When SrTiPb2O6 (F-43m, no. 216) is calculated with HSE (remark: doubtful), the hole effective mass (harmonic mean over directions) is 1.315 m_0.